DFT results

HSE06 predicts that C substituting for As in Ba2CdAsBi [Cmc21] (1 in 6) has a calculated E_gap (HOMO-LUMO) of 0.000 eV. r2SCAN gives triclinic Pb6SbSnS8 [P1] (far pair) a calculated E_gap (HOMO-LUMO) of 0.000 eV. r2SCAN+rVV10 gives a vanadium atom occupying a Mn lattice site in β-Al9Mn3Si (1 in 6) (remark: doubtful: the moment doesn't fit the electron count, so bands are partly filled on this k-mesh) a calculated E_gap (HOMO-LUMO) of 0.000 eV. HSE06 gives a Ge atom occupying a Nb lattice site in monoclinic NbTlOF4 [C2] (1 in 4) a calculated E_gap (HOMO-LUMO) of 2.576 eV, a net magnetic moment of the simulation cell (spin only) of 1 Bohr magnetons and a largest single-site spin moment (m_max) of 0.762 Bohr magnetons. PBEsol+D3(BJ) gives a Mg atom occupying an In lattice site (site 1 of 2) in trigonal AlGaIn2As4 [P3m1] (1 in 8) a calculated E_gap (HOMO-LUMO) of 0.000 eV. rev-vdW-DF2 gives a Ce atom occupying a Re lattice site in tetragonal ReSTe [I-4m2] (1 in 8) a calculated E_gap (HOMO-LUMO) of 0.000 eV. AM05 gives a neutral Si vacancy defect (site 2 of 3) in trigonal Ge3Si [P3] (72-atom cell) a calculated E_gap (HOMO-LUMO) of 0.000 eV. LDA gives a Sb atom occupying a Sn lattice site (site 1 of 2) in trigonal Sn2TiZr2Se10 [P3m1] (1 in 6) a calculated E_gap (HOMO-LUMO) of 0.000 eV. evGW0@r2SCAN predicts that a neutral Al vacancy defect (site 2 of 2) in cordierite (Al4Mg2Si5O18) (58-atom cell) has a calculated E_gap (HOMO-LUMO) of 3.018 eV. optB88-vdW gives a neutral Hg vacancy defect (next to 3 S and 1 Se) in trigonal Hg2SSe [P3m1] (36-atom cell) a calculated E_gap (HOMO-LUMO) of 0.000 eV. HSE06 predicts that Ta4Nb3N7 [P-6m2] has a calculated E_gap (HOMO-LUMO) of 0.000 eV. HSE06+D3(BJ) gives a neutral native Bi interstitial in triclinic BiSb5Se6Te3 [P1] (30-atom cell) a calculated E_gap (HOMO-LUMO) of 0.000 eV.